monoclinic Ag4AuSb (Pm) by r²SCAN -> interband ε2 at 3 eV 8.7, interband ε2 at 5 eV 4.3
tetragonal FeRhPt6 (P4/mmm) by r²SCAN -> interband ε2 at 0.5 eV 113, interband ε2 at 0.75 eV 75, interband ε2 at 1 eV 58, interband ε2 at 1.25 eV 43, interband ε2 at 1.5 eV 38, interband ε2 at 2 eV 30